Formula; Space group; System; Theory; Remark; Result
the aqueous cleavage of the Si-N bond of SiF2-NH in the ring SiF2NH(SiH2NH)2 (a cluster model of silicon nitride) by HF; -; 3 further explicit waters, etchant at 1 mol/L, associative path; ωB97M-V/SMD//B3LYP-D4; "this method missed its lab check; ωB97M-V's Si-N barriers are far below those from measured etch rates"; "overall free-energy barrier ΔG‡ (25 °C, largest climb from the reactants or any earlier minimum) 49.2 kJ/mol; log10 of the per-bond transition state theory rate in s⁻¹ at 25 °C in 1 M etchant 4.2; log10 of the dilute-limit bimolecular TST rate constant per bond in M⁻¹ s⁻¹ at 25 °C 4.2"
Si2N2O; Cmc21; vacancy of O next to a vacancy of Si, charge -1, spin 1/2, about C1 symmetry, nucleus: N with 2 Si at 1.69 Å, with the most spin; HSE06; -; "principal component of A(¹⁴N) with the smallest absolute value 12.9 MHz; ¹⁴N principal hyperfine coupling constant (middle by magnitude) 14.1 MHz; largest-magnitude principal value of the ¹⁴N hyperfine tensor 123 MHz; core spin-polarisation contribution to the ¹⁴N Fermi contact term -35.8 MHz"